DFT results

SiO2 (amorphous), reaction Si-O + H2O → Si-OH + H-O of one molecule with one Si-O bond, one bond selected for low E_product, r = 1.65 Å, θ(Si–O–Si) = 157°, nearest neighbors of attacked Si: 4 O, of leaving O: 2 Si / PBE0-D3(BJ) on r2SCAN+rVV10 geometries (remark: a learned potential made the glass) / calculated band gap at Γ of the host cell before the molecule is added 8.25 eV / calculated zone-center band gap of the supercell with the intact molecule next to the reaction site 7.95 eV / calculated E_g (Γ point, TS) 7.90 eV / calculated E_g(Γ) of the product cell 8.13 eV
a Si dangling bond (backed by two Ge and one Si) near the interface of HfO2/SiO2 on Si0.75Ge0.25(001) strained to Si, 0.6 Å into the Si0.75Ge0.25 from interface 4, the lower (001) face of Si0.75Ge0.25 against SiO2, total charge -1, reaction: Si-H → H in one of that atom's back bonds / DFT-r2SCAN (remark: one path at one site in one model; the bonds that change differ from those named; the same calculation in HSE06 missed its lab check) / energy of the final state relative to the neutral passivated site alone and an electron at the conduction edge of Si0.75Ge0.25 1.69 eV
atomic H adsorbed on Al/Ir-terminated IrAl(110) precovered with 3.9 Al per nm², 1.02 nm² of surface per periodic cell / optB88-vdW//rev-vdW-DF2 (remark: the same calculation in rev-vdW-DF2 missed its lab check on clean surfaces) / E_f [reference species: H2(g)] -0.64 eV / change in E_ads with respect to the pristine surface (positive = less strongly bound) -0.06 eV
wet-chemical oxidation by aqueous HO2⁻ of the Ge-H bond in Ge(GeH3)2F-H (cluster model for germanium), explicit solvation by 3 extra waters, 1 molar etchant, oxidation in more than one elementary step / PBE0-D3(BJ)/SMD//B3LYP-D4 (remark: this method missed its lab check; ωB97M-V's barriers for Ge and SiGe are far above those from measured etch rates) / Δ‡G at 25 °C (greatest increase from the reactants or any preceding local minimum) 96.5 kJ mol⁻¹ / log10 of the pseudo-first-order Eyring rate constant per bond in s⁻¹ at 25 °C and 1 mol/L etchant -4.1
isolated neutral Pt–Pb diatomic system, lowest-energy spin-unrestricted solution found / scalar-relativistic r2SCAN / S² expectation value at an internuclear distance of 0.45 Å 2.01 / S² expectation value at an internuclear distance of 0.5 Å 1.00 / S² expectation value at an internuclear distance of 0.6 Å 2.01 / S² expectation value at an internuclear distance of 0.7 Å 2.01 / S² expectation value at an internuclear distance of 0.8 Å 2.01 / S² expectation value at an internuclear distance of 0.9 Å 2.01
isolated neutral Ti–Sn diatomic system, lowest state identified, atoms colliding head-on, vs. initial relative kinetic energy / scalar-relativistic PBE0 (remark: not checked against measurements) / classical turning point at 1 eV 2.038 angstrom / classical turning point at 3 eV 1.903 angstrom / classical turning point at 10 eV 1.670 angstrom / classical turning point at 30 eV 1.414 angstrom / classical turning point at 100 eV 1.117 angstrom / classical turning point at 300 eV 0.845 angstrom
MoCl5/graphene (freestanding), molecular adsorption, coverage 0.77 nm⁻² / r2SCAN+rVV10 / deformation energy of the substrate 0.00 eV / adsorbate contribution to the deformation energy 0.08 eV / adsorbate-surface interaction energy E_int at the adsorbed geometry -0.80 eV / E_c^nl contribution to E_ads -0.36 eV / change in zero-point energy upon adsorption 0.01 eV / largest harmonic wavenumber of the adsorbed species 453 1/cm
gaseous ZnEt2(AsH3), name: (arsine)diethylzinc / r2SCAN-D4//ωB97X-D3(BJ) (remark: not checked against measurements) / vertical ionization potential 7.91 eV / adiabatic ionisation potential (AIP) 7.28 eV
an adlayer of dmbd on Ru(10-11), 0.93 nm² cell, dmbd: 2,3-dimethylbutadiene / optB88-vdW//rev-vdW-DF2 (remark: not checked against measurements) / mean adsorption energy (per adsorbate, negative for favorable adsorption) at a surface density of 1.1 nm⁻² -2.61 eV / mean adsorption energy (per adsorbate, negative for favorable adsorption) at a surface density of 2.2 nm⁻² -2.44 eV / mean adsorption energy (per adsorbate, negative for favorable adsorption) at a surface density of 3.2 nm⁻² -1.84 eV
O on N's site in a stack of amorphous HfO2 between TiN(111) electrodes with 5.2 more O per nm², 3.6 Å deep in the electrode from interface 1, site with 6 Ti nearest neighbours, areal density 8.6×10¹³ cm⁻² / DFT-r2SCAN (remark: one site in one model) / d(O–Ti), shortest bond of the O atom 2.2 angstrom / Q_Bader(O) -1.45 e
the reaction MoCl* → Mo* + Cl* on Mo(110) precovered with 14.3 Si per nm², 1.12 nm² cell / RPBE//rev-vdW-DF2 (remark: this method puts whole depositions too far uphill; the surface itself rearranges) / reaction energy at infinite separation of the adsorbed species 0.22 eV
aqueous cleavage of the Si-N bond of Si(NH2)2-NH in the ring Si(NH2)2NH(SiH2NH) (a cluster model of silicon nitride) by HF with H3O⁺, with 3 extra water molecules treated explicitly, 1 mol L⁻¹ preassembled etchant, via an associative pathway / ωB97M-V/C-PCM//B3LYP-D4 (remark: this method missed its lab check; in ωB97M-V/SMD it lies below a neighboring minimum, so is no barrier from that side) / Gibbs free energy of the second transition state (H transfer) relative to the separated reactants at 25 °C -71.9 kJ mol⁻¹
acetic acid adsorbed on bare MgO(100), coverage 0.71 per nm², reacted: split into C2H3O2 (on Mg) and H (on O), 1 O-H bond opened / rev-vdW-DF2//r2SCAN+rVV10 (remark: other products may be lower) / E_ads for reactive adsorption from the gas phase (negative if exothermic) -1.35 eV
gaseous WCl5I / PBE0-D3(BJ) / total dipole moment 0.67 D / E(HOMO) -8.11 eV / calculated HOMO/LUMO gap, ΔE_H-L 2.97 eV / zero-point correction 19.3 kJ mol⁻¹ / standard molar entropy S°_m(298 K) 447 J/(mol K) / strongest infrared absorption peak, harmonic wavenumber 372 1/cm
wz-AlN:Mg,Si with 12.5% Mg and 12.5% Si as percentages of all cation sites, cell relaxed to zero stress, single Al36Mg6Si6N48 SQS, lowest-energy polarization inversion path found with no imposed uniformity, 48 f.u. / DFT (LDA) (remark: not checked against measurements) / ΔE_sw (switching barrier) 78.5 meV per formula unit
one Ta adatom on free-standing monolayer h-BN with a Stone-Wales defect, at its adsorption site for approach from above / r2SCAN+rVV10 (remark: this method missed its lab check; the atom heals the defect) / height above the mid-plane of the sheet 1.75 angstrom